Calculated properties

Within r²SCAN+rVV10, ordered GeTe$_{0.5}$S$_{0.5}$ (P2$_1$/c) is found to have a theoretical density of 5.03 g/cm^3, a formation energy with respect to competing phases of 63 meV per atom and an E$_{coh}$ per atom of 3.55 eV atom⁻¹.
Within r²SCAN+rVV10, RbSnGeSiP$_3$ (I4/m) is found to have a theoretical density of 3.32 g/cm^3, a formation energy with respect to competing phases of 68 meV per atom and an E$_{coh}$ per atom of 3.67 eV atom⁻¹.
Within r²SCAN+D4, the scandium tantalum sulfide Sc$_3$Ta$_2$S$_{10}$ (P$\bar{1}$) is found to have a theoretical density of 4.19 g/cm^3 and a formation energy with respect to competing phases of 63 meV per atom.
Ag$_{14}$RhI$_3$F$_{12}$ (C2/m) was studied in r²SCAN, where its theoretical density equals 7.49 g/cm^3, its formation energy with respect to competing phases equals 96 meV per atom and its E$_{coh}$ per atom equals 2.92 eV atom⁻¹.
Within r²SCAN+rVV10, K$_2$C$_2$O$_4$ (Pbam) is found to have a theoretical density of 2.50 g/cm^3, a formation energy with respect to competing phases of 32 meV per atom and an E$_{coh}$ per atom of 5.30 eV atom⁻¹.
Within r²SCAN, the barium strontium rhodium phosphide Ba$_2$Sr$_3$Rh$_9$P$_7$ (P$\bar{6}$) is found to have a theoretical density of 6.75 g/cm^3, a formation energy with respect to competing phases of 168 meV per atom, an E$_{coh}$ per atom of 4.80 eV atom⁻¹ and a density of states at the Fermi level of 0.49 per eV per atom.
the holmium bismuth sulfide Ho$_3$BiS$_6$ (Ia$\bar{3}$) was studied in r²SCAN, where its theoretical density equals 5.77 g/cm^3 and its formation energy with respect to competing phases equals 14 meV per atom.
Sr3Sc2N4 (Pnna) was studied in r²SCAN, where its theoretical density equals 4.13 g/cm^3, its formation energy with respect to competing phases equals 114 meV per atom and its E$_{coh}$ per atom equals 4.85 eV atom⁻¹.
Within r²SCAN, Ba6Ge14OsSi9O54 (Pm) is found to have a theoretical density of 4.57 g/cm^3, a formation energy with respect to competing phases of 39 meV per atom and an E$_{coh}$ per atom of 5.60 eV atom⁻¹.
Within r²SCAN+rVV10, Cs6Ta5NbBrF35 (P1) is found to have a theoretical density of 4.92 g/cm^3.
Within r²SCAN0, the lead zinc palladium fluoride PbZn$_6$Pd$_7$F$_{42}$ (P1) is found to have a theoretical density of 5.14 g/cm^3 and a formation energy with respect to competing phases of 1 meV per atom.
Within revTPSS, the titanium zinc nitride Ti$_2$ZnN (Cmcm) is found to have a theoretical density of 5.84 g/cm^3 and a density of states at the Fermi level of 0.56 per eV per atom.